Computed values

Crystal, Symmetry, Case, Functional, Remark, Result
amorphous In-Ga-Zn oxide (In:Ga:Zn = 2:1:2), -, "O atom (bonded to 1 In, 2 Ga and 1 Zn at 1.89 to 2.46 Å), defect-free, quenched sample 4", HSE06 on r2SCAN geometries, such values missed their lab check; a learned potential made the glass, C_Q (e²qQ/h) of ¹⁷O 3.91 MHz
a shorted capacitor of tetragonal (P4mm) PbTiO3 (001) between Pt(001) electrodes, -, "17 cation planes thick, ending in TiO2, fcc Pt strained to fit the film, abrupt single-domain model, with Nb in place of all the outermost cations at its top interface, polarized away from the top interface, planes counted from the interface that the polarization points away from", r2SCAN+rVV10, not checked against measurements, out-of-plane polar cation–anion displacement in cation layer 13 0.35 angstrom; out-of-plane polar cation–anion displacement in cation layer 14 0.49 angstrom; out-of-plane polar cation–anion displacement in cation layer 15 0.35 angstrom; out-of-plane polar cation–anion displacement in cation layer 16 0.45 angstrom; out-of-plane polar cation–anion displacement in cation layer 17 0.44 angstrom
4H-silicon carbide, -, "V_C-Si_C associate, 4H polytype, charge +2, C1 symmetry, local vibrational mode: the highest of 2, in a phonon gap", RPBE at r2SCAN's lattice, "its lab check passed, but had no case like this", harmonic vibrational wavenumber 654 1/cm
interstitial H in amorphous In-Zn oxide (In:Zn = 1:2), -, mean over sites, DD-PBE0, "a learned potential made the glass; not checked against measurements; some of its traps are shallow in r2SCAN, and may ionise in a larger cell", "E_CBM - E(−/+) -0.66 eV; E_c − E(+1/-1), both charge states taken after any downhill hop -0.65 eV; (+1/-1) transition level below the conduction band minimum (only hydride configurations counted for charge -1) -0.82 eV"
"cyclo[CH(SiCl3)CHCHCHCH]* → Cp* + SiCl3* on Ni-terminated δ-Ni2Si(100) (* = adsorbed, axes b < a < c)", -, -, harmonic transition-state theory on optB88-vdW//rev-vdW-DF2, the same calculation in rev-vdW-DF2 missed its lab check on barriers, "log10(k_1/s⁻¹), forward step, T = 200 °C 1.4; log10(k_1/s⁻¹), forward step, T = 300 °C 3.6; log10(k_1/s⁻¹), forward step, T = 400 °C 5.1; log10 of the site-normalized backward rate constant in s⁻¹ at unit coverages, 300 °C -3.3; log10 of the reaction probability per gas-surface collision at 300 °C 0.0"
SiH on F/Ru(0001) at an F precoverage of 11.8 atoms/nm², -, surface cell area 1.02 nm², r2SCAN+rVV10//rev-vdW-DF2, the same calculation in rev-vdW-DF2 missed its lab check on clean surfaces; an adsorbed state may be short-lived, formation energy referenced to gas-phase SiH4 and H2 -0.40 eV; change in adsorption energy relative to the clean surface (positive = weaker binding) 1.37 eV
delta-Al3Ni2, -, -, PBEsol, not checked against measurements, Sharvin conductance per unit area through the (0001) plane 0.453 ×10¹⁵ S/m²; Sharvin conductance per unit area through the (10-10) plane 0.597 ×10¹⁵ S/m²; Sharvin conductance per unit area through the (11-20) plane 0.590 ×10¹⁵ S/m²; Sharvin conductance per unit area through the (10-11) plane 0.568 ×10¹⁵ S/m²; direction-averaged specific Sharvin conductance 0.557 ×10¹⁵ S/m²
gaseous ZrOF⁺, -, "singlet, cation of: fluorooxozirconium", ωB97X-D3(BJ), -, zero-point vibrational energy 0.128 eV
"InGaZnO4 (amorphous, low density, 5.24 g/cm³)", -, "In atom (bonded to 6 O at 2.10 to 2.38 Å), defect-free, melt-quenched sample 5", HSE06 on r2SCAN geometries, "such values missed their lab check, which had only other elements; a learned potential made the glass; the sign means little, as η is near 1", quadrupole coupling constant C_Q of ¹¹⁵In -198 MHz
uncovered (110) surface of SnO2 in the rutile structure, -, "reaction Sn* + WF6(g) → [1 W in Sn's place, with 2 F adsorbed]* + SnF4(g) at a top Sn atom (originally bonded to 5 O), 1.29 nm² surface cell", ωB97M-V//r2SCAN+rVV10, not checked against measurements; sensitive to the slab's thickness, reaction energy for the conversion step 0.90 eV
coincidence interface of Al3Sc(111) with N-terminated wurtzite AlN(000-1), -, "periodic interface cell with 4:13 surface cells, 13.9° between the lattices, AlN strain 3.2% × 3.2%", r2SCAN+rVV10, not checked against measurements; an idealized interface; a lower structure may exist, "work of separation on the Al3Sc side of the interface, with the Al3Sc interfacial layer left behind 2.27 J/m²"
polar orthorhombic (Pca21) ZrO2 with Mg on 3.12% of the cation sites and compensating vacancies on 1.56% of the O sites, -, "film orientation (111), -1% biaxial strain, Zr31MgO63 simulation cell, one quasi-random structure", HSE06 on r2SCAN+rVV10 geometries, not checked against measurements, computed band gap (counting any defect levels) 5.2 eV
"e + GeOF → O + GeF+ + 2e (dissociative ionization, gas phase)", -, -, ωB97M-V//ωB97X-D3(BJ), not checked against measurements, thermochemical threshold E_th(0 K) 11.37 eV
"tetragonal (P42/nmc) HfO2 with Al on 12.5% of the cation sites and compensating vacancies on 3.12% of the O sites, with the dopants clustered on neighbouring sites", -, "Hf28Al4O62 supercell, zero stress", LDA, "not checked against measurements; the tetragonal cell is distorted, and is tetragonal only on average", shortest lattice parameter of the pseudocubic cell 4.970 angstrom; intermediate pseudocubic lattice constant 4.998 angstrom; longest pseudocubic lattice parameter 5.109 angstrom
α-quartz silicon dioxide, No. 154, "V_Si center, charge -1, spin 1/2, about C1 symmetry, nucleus: O with 1 O at 1.44 Å and 1 Si at 1.74 Å, part of the defect, 2.92 Å from the atom with the most spin", HSE06, this charge is never the stable one, isotropic hyperfine interaction with the oxygen-17 nucleus -1.20 MHz; b(¹⁷O) in A∥ = a + 2b -2.05 MHz; C_Q(¹⁷O) -20.4 MHz; asymmetry parameter η 0.33; Voronoi spin population of the atom 0.007 electrons; PAW-sphere p spin population of the atom 0.005 electrons
CCCHCO(a) → CHCO(a) + C2(a) on the tungsten (110) surface, -, -, harmonic transition-state theory on optB88-vdW//rev-vdW-DF2, the same calculation in rev-vdW-DF2 missed its lab check on barriers, "log10(k_1/s⁻¹), forward step, T = 200 °C 4.9; log10(k_1/s⁻¹), forward step, T = 300 °C 6.4; log10(k_1/s⁻¹), forward step, T = 400 °C 7.4; log10 of the site-normalized backward rate constant in s⁻¹ at unit coverages, 300 °C -1.7"
SiHOH* on Mo(110), -, -, rev-vdW-DF2, this method missed its lab check, E_f [H2O(g)/SiH4(g)/H2(g) reference] -2.60 eV
reaction TiCpCl2* → TiCl2* + (Cp)* on Si-terminated C49-TiSi2(021) (axes a < c < b), -, -, rev-vdW-DF2, a much lower path may exist; DFT didn't follow the whole path, "Ti-C bond length in the transition state (breaking bond) 3.21 angstrom; absolute value of the transition-state imaginary frequency, frozen slab 16 1/cm; q_ads(TS), net Bader charge -0.35 e; zero-point energy contribution to the forward activation barrier -0.07 eV"
CF2 on hydroxylated β-Ga2O3(010) carrying 5.8 on-top and 5.8 bridging OH groups per square nanometre, -, "coverage 0.73 per nm², reacted: CHOF2 (with OH from the surface, on Ga)", rev-vdW-DF2//r2SCAN+rVV10, not checked against measurements; other products may be lower, "adsorption energy with surface reaction, referenced to the gas-phase molecule (exothermic negative) -1.91 eV"
MoF6 adsorbed on fluorinated rutile TiO2(110) with 5.2 terminal and 5.2 bridging F per nm², -, "adsorbed without dissociation, 0.87/nm²", r2SCAN+rVV10, "the surface is metastable, as it has a lower form", Bader net charge on the adsorbed molecule or its fragments 0.00 e; shift in the local vacuum level above the surface upon adsorption -0.09 eV
Sc-doped rutile TiO2 with 2 Sc replacing Ti and 1 O vacancy per 8 formula units, -, "pseudomorphic (101) film on IrO2, lowest-energy arrangement identified, space group P1, parent rutile axes, single-domain constant-strain response at 0 K", LDA, the same calculation in r2SCAN+rVV10 missed its lab check; undoped rutile TiO2 comes out much too soft, lowest principal value of the static dielectric constant κ 24.2; middle eigenvalue of ε_static 38.5; max. principal static k-value 48.6
gas-phase reaction Bi(tBu)3 → Bi(tBu)2 + tBu, -, -, ωB97M-V//PBE0-D3(BJ), not checked against measurements, ΔH_diss(298 K) of the bond 166.7 kJ mol⁻¹; reaction Gibbs free energy at 298 K and 1 bar 101 kJ mol⁻¹; reaction Gibbs free energy at 500 K and 1 bar 57 kJ mol⁻¹; reaction Gibbs free energy at 700 K and 1 bar 13 kJ mol⁻¹
zinc-blende Si0.5Ge0.5, No. 216, "C_i center, an ordered alloy, charge -1, spin 1/2, about Cs symmetry, nucleus: Ge with 4 Si at 2.37 to 2.40 Å, 3.72 Å from the atom with the most spin, mean of 2 alike", r2SCAN on HSE06 geometries, the isotropic part lacks core polarization, ⁷³Ge Fermi contact hyperfine interaction -13.4 MHz; uniaxial part (A∥ − A_iso)/2 of the Ge-73 hyperfine tensor -1.29 MHz
one Pd atom on free-standing graphene with a six-atom hole (one ring), -, where it lands, r2SCAN+rVV10, -, "Q_B(Pd) 0.40 e; Hirshfeld atomic spin moment, Pd 0.04 Bohr magnetons; total spin magnetic moment 1 Bohr magnetons; d_min(Pd–C) 1.89 angstrom"